Task: estimate the r2SCAN meta-GGA result for SrCaF4 (I41/amd).
Answer: bulk modulus B 81 GPa

Task: estimate the r2SCAN meta-GGA result for orthorhombic B<sub>3</sub>NTi<sub>3</sub> (Cmcm, #63).
Answer: elastic constant C<sub>11</sub> 423 GPa, elastic constant C<sub>12</sub> 158 GPa, elastic constant C<sub>13</sub> 121 GPa, elastic constant C<sub>22</sub> 526 GPa, elastic constant C<sub>23</sub> 88.0 GPa and elastic constant C<sub>33</sub> 564 GPa

Q: What does r2SCAN meta-GGA give for hexagonal Ag<sub>3</sub>La (P6<sub>3</sub>/mmc, #194)?
A: The La 5d PDOS at E<sub>F</sub> (states/eV/La atom) is 1.09, the La 4f PDOS at E<sub>F</sub> (states/eV/La atom) is 0.11 and the Ag 4d PDOS at E<sub>F</sub> (states/eV/Ag atom) is 0.047.

Q: What does r2SCAN meta-GGA give for CoNi4Zn5 (P4/mmm)?
A: The ħω_p is 5.44 eV, the v<sub>F</sub>,rms is 6.60 ×10⁵ m/s, the electrical resistivity times electron MFP is 12.0 ×10⁻¹⁶ Ω m², the minimum plasma frequency is 5.19 eV, the highest plasma frequency ω<sub>p</sub> in any direction is 5.90 eV and the ρλ product along the best axis is 11.5 ×10⁻¹⁶ Ω m².

Q: What does r2SCAN meta-GGA give for ScTi5Co6 (Immm)?
A: The atomic volume is 13.7 A^3/atom.

Task: estimate the HSE06 hybrid DFT result for rhombohedral GeLi<sub>3</sub>Mg<sub>5</sub>Sb<sub>3</sub> (R3m, #160).
Answer: calculated band gap 1.17 eV

Task: estimate the r2SCAN meta-GGA result for LaMg2Rh2 (P4/mbm).
Answer: electric field gradient (EFG) V<sub>zz</sub> at lanthanum nuclei 20.5 ×10²¹ V/m², EFG asymmetry parameter η at the La site 0.00, magnitude of the La quadrupole coupling constant 102 MHz, highest La NQR frequency 21.9 MHz, electric field gradient (EFG) V<sub>zz</sub> at magnesium nuclei -0.91 ×10²¹ V/m² and EFG asymmetry parameter η at the Mg site 0.19

Q: What does r²SCAN+U give for triclinic Fe<sub>3</sub>O<sub>10</sub>Sr<sub>4</sub> (P-1, #2)?
A: The E above hull is 92 meV atom⁻¹ and the density ρ is 4.75 g cm⁻³.